First-principles data

formula  symmetry  theory  remark  ΔE_f [eV/atom]
MnRhNiZn  Pmmm  r²SCAN  -  -0.36
Sr2ZrSnO6  Pmm2  SevenNet-l3i5 (machine-learned potential)  -  -2.70
Sc2Ag2Cu2CdIn  P-4m2  r²SCAN+SOC  -  -0.27
Mg2B3  C2/m  RPA@r²SCAN  doubtful: the cell's symmetry or starting geometry may have kept it from a lower structure  0.52
In4Ga3As6Sb  R3m  DFT-LDA  doubtful: it includes the strain energy of another functional's geometry  -0.21
Tl2GeSe3  P-1  optB88-vdW  doubtful: it includes the strain energy of another functional's geometry  -0.39
Li3AsSe4  P-43m  HSE  -  -0.78
Ca2NbO4  I4/mmm  GGA-PBEsol  -  -2.88